compound  space group  functional  hole mass (in the ab plane) [m_e]  hole mass (along c) [m_e]
Bi4SiTe7  P-3m1, trigonal  r2SCAN+rVV10  0.38  0.72